Calculated properties

| crystal | space group | system | method | remark | mean electron mass [electron masses] | experiment |
|---|---|---|---|---|---|---|
| monoclinic aluminum orthoniobate | - | +4.5% (100) biaxial strain | LDA | doubtful | 1.29 | - |
| rhombohedral Pt1 S8 Sn3 | R-3m, no. 166 | - | PBEsol | - | 0.49 | - |
| tetragonal Al1 La1 Lu2 O6 | I4/m, no. 87 | - | PBEsol | - | 0.34 | - |
| Pb2HfTiO6 | P4/mmm | at 6 GPa | r2SCAN | doubtful | 0.78 | - |
| rhombohedral Cs1 F2 K1 | R-3m, no. 166 | in the unit cell of CsAgF$_2$ | PBE | doubtful | 0.44 | - |
| InScN2 | P3m1 | +2% uniaxial strain along [1-100] | rev-vdW-DF2 | - | 0.19 | - |
| B2 rubidium chloride | - | -0.5% (110) biaxial strain | GLLB-SC | - | 0.41 | unstrained RbCl (phase not stated): electron mass 1.03 m_e (polaron mass, at 5 K or lower, cyclotron resonance) |
| orthorhombic Pb2 S1 Se1 | Amm2, no. 38 | - | LDA | doubtful | 0.17 | - |
| monoclinic B1 Ga1 In2 N4 | Pm, no. 6 | - | PBEsol | - | 0.14 | - |
| rhombohedral B1 Be2 F2 K1 O3 | R32, no. 155 | - | LDA | - | 0.57 | - |
| orthorhombic Al1 Ga1 P2 | Pmn2$_1$, no. 31 | in the unit cell of GaAlAs$_2$ | PBE | - | 0.10 | - |
| vacancy-ordered double perovskite rubidium hexabromostannate(IV) | Fm-3m, no. 225 | -0.75% (001) biaxial strain | GLLB-SC | - | 0.40 | - |
| zinc blende SiGe | - | +0.75% (001) biaxial strain | GLLB-SC | doubtful: the result may have an error that comes from the set-up or the analysis | 0.29 | - |
| orthorhombic Ge3 Si7 | Imm2, no. 44 | -0.8% (001) biaxial strain | GFN1-xTB (tight binding) | doubtful: the gap is so narrow that the bands may be inverted | 0.40 | - |
| monoclinic Lu1 O7 Sc1 Si2 | C2, no. 5 | +2.4% (100) biaxial strain | r2SCAN | - | 2.41 | - |
| tetragonal B1 Cl1 Li4 N2 | P4/mmm, no. 123 | - | PBEsol | - | 0.93 | - |
| rhombohedral Mo1 Se1 Te1 | R3m, no. 160 | - | PW91 | - | 0.54 | - |
| wurtzite aluminum monophosphide | P6$_3$mc, no. 186 | - | r2SCAN | - | 0.32 | - |
| Li2S3 | Cmc21 | - | r2SCAN | - | 0.63 | - |
| rhombohedral Hf1 O6 Pb2 Zr1 | R3m, no. 160 | - | r2SCAN | - | 0.36 | - |
| cubic silver tantalate (AgTaO$_3$) | Pm-3m, no. 221 | -3% biaxial strain in (001), no Poisson relaxation | PBEsol | - | 0.33 | - |
| wurtzite carborundum | - | +1.6% (10-10) biaxial strain | PBE+D3 | - | 0.37 | unstrained SiC (alpha, wurtzite, P63mc): electron mass 0.6 m_e (300 K) |
| monoclinic B1 N2 Sc1 | Cm, no. 8 | at 12 GPa | rev-vdW-DF2 | doubtful: the gap is so narrow that the bands may be inverted | 0.71 | - |
| wurtzite magnesium monoxide | P6$_3$mc, no. 186 | - | PBE | - | 0.34 | - |